compound & space group & case & method & remark & result \\
\hline
non-crystalline In–Ga–Zn oxide with [In]:[Ga]:[Zn] = 3:1:1 & - & Zn atom (bonded to 4 O; 2.47 Å from the defect) at an O vacancy (charge 0; the missing O was bonded to 2 In, 1 Ga and 1 Zn; nearest metals In at 1.4 Å, Ga at 1.7 Å, Zn at 2.5 Å, In at 2.5 Å and In at 3.7 Å) & LAK on r²SCAN geometries & such values missed their lab check; a learned potential made the glass & QCC C_Q for Zn-67 -29.7 MHz \\
amorphous In-Ga-Zn oxide (In:Ga:Zn = 2:1:2) & - & In atom (bonded to 5 O; 2.78 Å from the defect) at interstitial H (charge +1; as a hydroxyl; nearest metals In at 2.5 Å, Zn at 2.7 Å, In at 2.8 Å, Ga at 2.9 Å and In at 3.1 Å) & DFT-r2SCAN & not checked against measurements; a learned potential made the glass; without the cell's charged background, about 0.2 eV higher per unit of positive charge; with the core hole its sign may differ & In 1s XPS binding energy shift (initial-state approximation) referenced to the mean of all In sites in the defect-free film 0.11 eV; In 1s BE shift (initial state only, same atom, defective minus pristine) 0.04 eV \\
clean Ir(111) surface & - & surface Ir atom (bonded to 9 Ir, and to Al of the adsorbate; level with the adsorbate-free surface's top heavy atom; one of 2 alike) beside the adsorbed product of the step AlCl3 → AlCl2* + Cl*, surface coverage 0.98 nm⁻² & r²SCAN+rVV10 & the product may have lower forms & shortest Ir–Ir bond 2.64 Å; Ir-Ir bond length (max) 2.81 Å; Ir–Al(ads) bond length 2.47 Å \\
amorphous SiO2 (4.1 OH/nm²) & - & etch step (*O)SiF3 + HF(g) + H2O(g) → *OH + H2O(g) + SiF4(g) (HF breaking the last Si-O back bond, with H2O as the proton's relay; once the site has reacted with 2 HF), one Si at the site coordinated before the step to F at 1.57, 1.57 and 1.57 Å and O at 1.59 Å, 1.45 nm² simulation cell & ωB97M-V//r²SCAN+rVV10 & r2SCAN+rVV10 missed its lab check on barriers; one patch of a glass that a learned potential made; one site of one small amorphous model; the surface is metastable, as it has a lower form & activation barrier relative to the adsorbed state 0.51 eV; transition-state energy vs. reactants at infinite separation -0.84 eV; E_TS − E_intermediate for the reverse step 0.11 eV; overall barrier including desorption (largest rise from any state to a later one) 1.31 eV \\
aqueous cleavage of the Ge-H bond of GeH(GeH3)2-H (a cluster model of germanium) by OH⁻ with N(CH3)4⁺ & - & 3 more waters included explicitly, 1 mol dm⁻³ etchant with its components already associated, proceeds directly with no adduct & LC-ωPBE-D3(BJ)/SMD//B3LYP-D4 & this method missed its lab check & G(reactant complex) − G(separated reactants) at 25 °C 18.8 kJ mol⁻¹; free energy at 25 °C of the bond-cleaved intermediate with a new group on the centre, relative to the isolated reactants 114.6 kJ mol⁻¹; Gibbs free energy of the product complex relative to the separated reactants at 25 °C 14.6 kJ mol⁻¹ \\
the product complex of the gas-phase ligand exchange GaF3 + AlCl3 → GaClF2 + AlCl2F & - & singlet & ωB97X-D3(BJ) & - & Al-F internuclear distance for the bond formed in going from reactants to products 1.80 Å; Mayer bond order of the Al–F bond formed in the reaction 0.66 \\
the aqueous equilibrium [Fe(H2O)6]³⁺ + C3H6NO2⁻ ⇌ [Fe(C3H7NO2)(OH)(H2O)4]²⁺ + H2O & - & ligand, in any protonation state: β-alaninate & ωB97M-V/C-PCM//B3LYP-D4 with no outer waters & the same calculation in ωB97M-V/SMD missed its lab check & base-10 logarithm of the binding constant K at 25 °C 37.1 \\
reaction SiOC(CH3)(CHC(CH3)(O))* → acac* + Si* on Si-terminated MnP-type RhSi(011) (axes b < a < c) & - & acac: acetylacetonate & harmonic transition-state theory on rev-vdW-DF2 & this method missed its lab check on barriers & log10(k_f/s⁻¹) at 200 °C 4.7; log10(k_f/s⁻¹) at 300 °C 6.3; log10(k_f/s⁻¹) at 400 °C 7.5; log10 of the reverse rate constant in s⁻¹ at 300 °C, per site at unit coverages 7.9 \\
4H-SiC & P63mc & Zr-on-C substitution (Zr_C), 4H, C(k) site, q = +2, off-center Zr, no phonon-carrier scattering, n_def = 1×10²⁰ cm⁻³, orientational average & r²SCAN + T-matrix and Boltzmann transport & this method missed its lab check on dopants that give free carriers & lattice thermal conductivity κ_L at room temperature in the mass-only approximation for defect scattering 177 W/m-K \\
single Mn adatom on free-standing pristine monolayer h-BN under 4% biaxial tensile strain & - & - & rev-vdW-DF2 on r²SCAN+rVV10 geometries & the same calculation in r2SCAN+rVV10 missed its lab check & binding strength at the deepest site, measured from the isolated atom (positive if bound) 0.16 eV; penetration transition-state energy vs. free atom 4.34 eV \\
non-crystalline In–Ga–Zn oxide with [In]:[Ga]:[Zn] = 1:3:2 & - & O vacancy (charge +1; the missing O was bonded to 2 Ga and 1 Zn; nearest metals Ga at 1.7 Å, Ga at 1.8 Å, Zn at 2.0 Å, Ga at 2.7 Å and Zn at 3.4 Å) & DFT-HSE06 & not checked against measurements; a learned potential made the glass & E(q) − [E(q+1) + E(q−1)]/2 (positive means charge state q is never stable) 0.82 eV \\
surface step Ru(CH2C(CH)CH2)(CO)3* → Ru(CO)3* + CH2C(CH)CH2* on the Ru(0001) surface & - & - & RPBE//rev-vdW-DF2 & a ligand is bound by another atom than usual; only an estimate, as no saddle converged & activation barrier relative to the adsorbed reactant 0.17 eV \\
gas-phase ion-pair formation e⁻ + Ge(SMe)4 → Ge(SMe)3⁺ + SMe⁻ + e⁻ & - & - & r²SCAN-D4//ωB97X-D3(BJ) & not checked against measurements & 0 K thermochemical limit for the reaction 7.49 eV \\
Si-O bond-breaking reaction between the SiON model cluster Si(NHSiH3)2(OH)-OSiH3 and water in aqueous solution & - & associative mechanism, in pure water, 3 extra water molecules treated explicitly & ωB97M-V/C-PCM//B3LYP-D4 & this method missed its lab check & Gibbs energy of activation at 25 °C taken as the largest increase from the reactants or any preceding minimum 95.1 kJ mol⁻¹; log10 of the Eyring rate constant per bond (s⁻¹) in pure water at 25 °C -3.9 \\
Hf0.5Zr0.5O2 (polar orthorhombic, No. 29) doped with Ge and Ti on 3.12% and 3.12% of the cation sites respectively & - & at zero stress, single quasirandom Hf15Zr15GeTiO64 supercell without domain walls, tensor axes: 1 long axis, 3 along P (P = 0 in fluorite) & DFT (LDA) & not checked against measurements & elastic stiffness C11 375 GPa; elastic stiffness C22 395 GPa; elastic stiffness C33 386 GPa; elastic stiffness C23 133 GPa; elastic stiffness C13 117 GPa; elastic stiffness C12 148 GPa \\
amorphous gallium zinc oxide (1:5 Ga:Zn) with one O replaced by F & - & mean over 5 sites with 4 Zn around the replaced O & DFT-HSE06 & a learned potential made the glass; not checked against measurements; some of its traps are shallow in r2SCAN, and may ionise in a larger cell & trap depth E_c − E_t (−/+) -0.26 eV \\
initially bare a-Al2O3 after replacement of 0.9 O/nm² with Cl (2 Cl per O replaced) & - & simulation cell with a 1.11 nm² cross-section parallel to the surface & HSE06//r²SCAN+rVV10 & a rebuilt layer, which a real surface needn't reach; one patch of a glass that a learned potential made & valence band maximum of the slab's upper half relative to vacuum -8.57 eV; lowest unoccupied eigenvalue of the upper half of the slab, aligned to the vacuum level -3.25 eV \\
gas-phase oxidative addition RhCp + CH4 → RhH(CH3)Cp & - & - & ωB97M-V//ωB97X-D3(BJ) & this method missed its lab check on activation energies & enthalpy of the singlet transition state for step 2 of 2 relative to the separated reactants at 298 K 13.1 kJ mol⁻¹ \\
gas-phase ligand exchange Mo(N(CH3)2)4 + BH3 → MoH(N(CH3)2)3 + BH2N(CH3)2 & - & - & ωB97X-D3(BJ) & - & ΔS_TS (298 K, 1 bar, singlet, step 2 of 2, vs. separated reactants) -146.9 J/(mol K); change in zero-point energy from the free reactants to the transition state of step 2 of 2 on the singlet surface 14.3 kJ mol⁻¹ \\
Na adatom on a free-standing 1T-SnS2 monolayer with a nearest-neighbour S divacancy across the layer, one vacancy in the top and one in the bottom face & - & - & RPBE on r²SCAN+rVV10 geometries & not checked against measurements & trans-sheet penetration energy barrier measured from the as-landed position 1.12 eV \\
tetragonal Os2Al3 intermetallic & I4/mmm & missing Al atom (v_Al), multiplicity 2, point symmetry D_4h & r²SCAN + dilute-defect thermodynamics & this method missed its lab check on diffusion in compounds; uses lower magnetic states in which it wasn't relaxed & effective defect formation energy E_f,eff from the local Arrhenius slope of concentration at 300 °C, stoichiometric compound 3.92 eV; effective defect formation energy E_f,eff from the local Arrhenius slope of concentration at 300 °C, off-stoichiometric with 0.2 at.% excess Al 4.46 eV; effective defect formation energy E_f,eff from the local Arrhenius slope of concentration at 300 °C, off-stoichiometric with 0.2 at.% excess Os 3.39 eV \\
otherwise H-terminated Si(110) & - & reaction F* + H* → HF(g) (recombinative desorption) at two bonded surface atoms (Si-F and Si-H), cell cross-section 1.25 nm² parallel to the surface & transition-state theory on RPBE//r²SCAN+rVV10 & r2SCAN+rVV10 missed its lab check on barriers; the products lie above the transition state & log10 of the rate coefficient for crossing the barrier, in s⁻¹, at 400 °C -8.1; log10 of the rate coefficient for crossing the barrier, in s⁻¹, at 600 °C -3.2; log10 of the rate coefficient for crossing the barrier, in s⁻¹, at 800 °C -0.1; log10 of the rate coefficient for crossing the barrier, in s⁻¹, at 1000 °C 2.0 \\
amorphous InGaZnO4 (a-InGaZnO4) & - & Zn atom (bonded to 5 O; 3.56 Å from the defect) at interstitial H (charge -1; as a hydroxyl; nearest metals Zn at 2.5 Å, Zn at 2.5 Å, Ga at 2.7 Å, In at 2.9 Å and Ga at 3.0 Å) & LAK on r²SCAN geometries & such values missed their lab check; a learned potential made the glass; it may ionize in a larger cell; metals trap two of the electrons, and in HSE06 such forms are almost never as stable as charge +1 & QCC C_Q for Zn-67 -13.2 MHz \\
CHCHCHCHCHCHO* → CHCHCHCHCHCO* + H* on Rh(111) & - & - & harmonic transition-state theory on r²SCAN+rVV10//rev-vdW-DF2 & the same calculation in rev-vdW-DF2 missed its lab check on barriers; the slab's lower magnetic state isn't used & log10(k_f/s⁻¹) at 200 °C 10.2; log10(k_f/s⁻¹) at 300 °C 10.7; log10(k_f/s⁻¹) at 400 °C 11.1; log10 of the reverse rate constant in s⁻¹ at 300 °C, per site at unit coverages 6.4 \\
gaseous ZnMe & - & name: methylzinc & ωB97X-D3(BJ) & - & Hirshfeld charge on Zn 0.21 e; Hirshfeld charge on the CH₃ ligand -0.21 e; Zn Hirshfeld spin population 0.76; sum of Hirshfeld atomic spin populations over the methyl ligand 0.24 \\
bixbyite In2O3 & Ia-3 & Ni on In's site, charge 0, spin 1/2, on the In site with 6 O at a mean 2.18 Å, about Ci symmetry, nucleus: O with 1 Ni at 1.96 Å and 3 In at 2.19 to 2.25 Å, 1.96 Å from the atom with the most spin, mean of 2 alike & DFT-HSE06 & - & principal component of A(¹⁷O) with the smallest absolute value 0.65 MHz; ¹⁷O A-tensor eigenvalue of intermediate magnitude -14.1 MHz; largest-magnitude principal value of the ¹⁷O hyperfine tensor -14.2 MHz; core spin-polarisation contribution to A_iso(¹⁷O) -5.77 MHz \\
trigonal Y2CH2 & P-3m1 & r2SCAN-relaxed structure & r²SCAN with spin–orbit coupling + Boltzmann transport with a constant relaxation time & the same calculation in r2SCAN missed its lab check on Hall coefficients for a constant mean free path; the mean Hall coefficient's sign depends on the scattering that is assumed & ordinary Hall coefficient for B ∥ a and ω_cτ ≪ 1 at 295 K (R_H < 0 for electrons) 75.6 ×10⁻¹⁰ m³/C; weak-field ordinary Hall constant at 295 K for a c-axis field (positive if hole-like) 93.8 ×10⁻¹⁰ m³/C; ordinary R_H at 295 K (low-field limit, directional average, negative if electron-like) 81.7 ×10⁻¹⁰ m³/C \\
gaseous SbH2(NMe2) & - & name: (dimethylamido)dihydridoantimony & ωB97X-D3(BJ) & - & minimum Sb–H distance between central atom and ligand 1.703 Å; maximum centre-to-ligand Sb–H distance 1.720 Å; antimony–nitrogen distance 2.021 Å; ∠H–Sb–H 91 deg; smallest H–Sb–N valence angle 94 deg; largest ∠H–Sb–N 97 deg \\
alpha-quartz GeO2 & P3121 & S-on-O substitution (S_O) & DD-RSH-CAM & this charge state isn't settled & shortest S–O bond length, q = +4 1.63 Å; S off-site displacement, q = +4 2.16 Å; shortest S–O bond length, q = +3 1.52 Å; S off-site displacement, q = +3 1.19 Å; shortest S–Ge bond length, q = +1 2.25 Å; S off-site displacement, q = +1 0.59 Å \\
aqueous-phase Si–C scission by HF2⁻ in the Si(OH)3-CH2SiH3 cluster model of SiC or SiCO & - & with 3 extra explicit water molecules and 1 M etchant, via an associative route & PBE0-D3(BJ)/SMD//B3LYP-D4 & this method missed its lab check & Gibbs energy of activation at 25 °C taken as the largest increase from the reactants or any preceding minimum 139.9 kJ mol⁻¹; log10 of the per-bond transition state theory rate in s⁻¹ at 25 °C in 1 M etchant -11.7 \\
gas-phase reaction SeH(SH) → Se + H2S & - & - & transition-state theory on ωB97M(2)//PBE0-D3(BJ) & not checked against measurements; the saddle lies below the separated products; the products need a change of spin & log10 k_uni (s⁻¹) in the high-pressure limit at 200 °C -5.0; log10 k_uni (s⁻¹) in the high-pressure limit at 300 °C -1.9; log10 k_uni (s⁻¹) in the high-pressure limit at 400 °C 0.4 \\
amorphous In-Zn-O with In:Zn = 2:1 & - & In atom (bonded to 5 O; 3.04 Å from the defect) at interstitial H (charge +1; as a hydroxyl; nearest metals In at 2.6 Å, In at 2.6 Å, Zn at 2.7 Å, Zn at 2.8 Å and Zn at 3.0 Å) & HSE06 on r²SCAN geometries & such values missed their lab check, which had only other elements; a learned potential made the glass; includes a lasting rearrangement of the glass & ¹¹⁵In NQCC (C_Q) -420 MHz \\